DFT (PBEsol) run on Ta2O5(010) surface in Pmmn, #59, 6.5 Å film finished: ionization energy = 5.65 eV
hybrid DFT (HSE06) run on ordered GeS0.5Te0.5(010) surface in Cm, #8, 16.1 Å film finished: ionization energy = 5.19 eV
DFT-LDA run on MgSnN2 in R3m, (11-20) surface, 5.1 Å film finished: ionization energy = 5.15 eV
PBE0@PBE run on CaCd2P2(11-20) surface in P-3m1, #164, 4.3 Å film finished: ionization energy = 5.39 eV